Computed values

MgAl2O4 spinel (Fd-3m), Cl on O's site
functional: DFT-r2SCAN
Bader charge of the Cl atom (defect charge +1): -0.91 e

BN (F-43m), interstitial Cl
functional: DFT-r2SCAN
remark: this charge state isn't settled
Bader charge of the Cl atom (defect charge +2): -0.08 e